Calculated properties

Q: What does r2SCAN+rVV10 shifted to the HSE06 gap give for Li₂Cu₂Br₅ in P1̄?
A: The n(0) is 2.81, the high-frequency dielectric constant ε_∞ is 7.87, the birefringence Δn at long wavelengths is 1.589, the birefringence at a wavelength of 589 nm is 1.775, the direct absorption onset at α = 1 μm⁻¹ is 0.75 eV and the computed excess of the optical onset over the energy gap is 0.04 eV.

Q: What does r²SCAN give for Ca₄LaZn₅ in P4/mmm?
A: The Ca 3d contribution to N(E_F) in states per eV per Ca atom is 0.61, the La 5d contribution to N(E_F) in states per eV per La atom is 1.29, the La 4f contribution to N(E_F) in states per eV per La atom is 0.16 and the Zn 3d contribution to N(E_F) in states per eV per Zn atom is 0.007.

Q: What does r2SCAN+rVV10 give for BaCaNi3 in P3m1?
A: The 400–700 nm absorption cross section per volume of a sphere in water in the small-particle limit is 26 μm²/μm³ and the 700–1350 nm absorption cross section per volume of a sphere in water in the small-particle limit is 7.5 μm²/μm³.

Q: What does r2SCAN+rVV10 give for Y₅SiBi₂ in Pnma?
A: The mean Bader atomic volume of yttrium is 19.8 Å³, the mean Bader atomic volume of silicon is 37.2 Å³ and the mean Bader atomic volume of bismuth is 42.8 Å³.

Q: What does r²SCAN give for Pb₂B₅O₉Br in Pnn2?
A: The mean Bader atomic volume of lead is 22.0 Å³, the mean Bader atomic volume of boron is 1.3 Å³, the mean Bader atomic volume of oxygen is 14.1 Å³ and the mean Bader atomic volume of bromine is 35.0 Å³.

Q: What does r²SCAN give for Hf₅O₂N₅ in Cm?
A: The real part of the dielectric constant at a wavelength of 633 nm is 5.2 and the imaginary part of the dielectric function at 633 nm is 3.3.

Task: estimate the r²SCAN result for ScMgAuAl in F4̄3m.
Answer: imaginary dielectric function ε_2 (interband only) at 0.5 eV 21, imaginary dielectric function ε_2 (interband only) at 0.75 eV 29, imaginary dielectric function ε_2 (interband only) at 1 eV 38, imaginary dielectric function ε_2 (interband only) at 1.25 eV 28, imaginary dielectric function ε_2 (interband only) at 1.5 eV 16 and imaginary dielectric function ε_2 (interband only) at 2 eV 11

Task: estimate the r2SCAN+rVV10 result for K6SrI8 in Fm-3m.
Answer: volume per atom 45.4 A^3/atom

Task: estimate the r²SCAN result for Ti₃InN in Cmcm.
Answer: C11 290 GPa, C12 73.1 GPa, C13 98.8 GPa, C22 183 GPa, C23 114 GPa and C33 257 GPa

Q: What does r2SCAN+rVV10 give for C8H11N3O4Zn in P-1?
A: The nearest-neighbour bond length d(N–H) is 1.01 Å, the nearest-neighbour bond length d(C–H) is 1.08 Å, the nearest-neighbour bond length d(C–O) is 1.26 Å, the nearest-neighbour bond length d(C–N) is 1.33 Å and the nearest-neighbour bond length d(Zn–O) is 2.04 Å.

Task: estimate the r²SCAN result for AgAu4Zn3 in I4/mmm.
Answer: density of states at the Fermi level with spin-orbit coupling 0.23 per eV per atom

Task: estimate the r²SCAN result for Zr₆NbBi₂ in P6̄2m.
Answer: real part of the dielectric constant at a wavelength of 633 nm -1.5 and imaginary part of the dielectric function at 633 nm 24

Task: estimate the r2SCAN+rVV10 result for Tl₃Ac₂NpTe₆ in C2/m.
Answer: volume per atom 38.4 A^3/atom

Q: What does r²SCAN give for Sr₂AgZn₃Ge₄ in P4̄m2?
A: The 400–700 nm absorption cross section per volume of a sphere in water in the small-particle limit is 15 μm²/μm³ and the 700–1350 nm absorption cross section per volume of a sphere in water in the small-particle limit is 6.3 μm²/μm³.

Q: What does r²SCAN give for Ba₂Ag₇Zn in P4̄m2?
A: The volume per atom is 24.7 A^3/atom.

Task: estimate the r²SCAN result for CsRbPd₂O₄ in Amm2.
Answer: net magnetization 0.25 μB per atom

Q: What does r²SCAN give for BaAg₂SnF₈ in P2/m?
A: The EFG V_zz (Sn) is 8.48 ×10²¹ V/m² and the EFG asymmetry (Sn) is 0.22.

Task: estimate the r2SCAN+U shifted to the HSE06 gap result for LaMgFeSnO₆ in Pc.
Answer: direct absorption onset at α = 1 μm⁻¹ 3.83 eV, computed excess of the optical onset over the energy gap 0.07 eV, direct absorption onset at α = 10 μm⁻¹ 4.43 eV, direct absorption coefficient at 589 nm 0.00 per μm and theoretical maximum power conversion efficiency of a 0.5 μm thick solar cell from direct absorption 0.2 %

Q: What does r2SCAN+rVV10 shifted to the HSE06 gap give for (H₃O)Ag(HSO₄)₂ in P2₁/c?
A: The n(0) is 1.60, the high-frequency dielectric constant ε_∞ is 2.56, the refractive index at 589 nm is 1.61, the birefringence Δn at long wavelengths is 0.067, the birefringence at a wavelength of 589 nm is 0.069 and the Abbe's number is 81.

Q: What does r²SCAN give for Sr2NiH6 in Cmce?
A: The E_form is -0.53 eV/atom.

Task: estimate the r²SCAN result for Zr5Zn in Cmmm.
Answer: nearest-neighbour bond length d(Zr–Zn) 3.07 Å and NN Zr–Zr separation 3.09 Å

Task: estimate the r²SCAN result for NaTl₃Tc₂O₈ in C2/m.
Answer: Tl 6s contribution to N(E_F) in states per eV per Tl atom 0.005, Tl 6p contribution to N(E_F) in states per eV per Tl atom 0.033, Tc 4d contribution to N(E_F) in states per eV per Tc atom 0.44 and O 2p contribution to N(E_F) in states per eV per O atom 0.10

Q: What does r2SCAN+rVV10 give for PdSn₄P₂ in P2/m?
A: The C46 is -2.3 GPa.

Task: estimate the r²SCAN result for Zr₄AgN₂ in Cmcm.
Answer: volume per atom 16.1 A^3/atom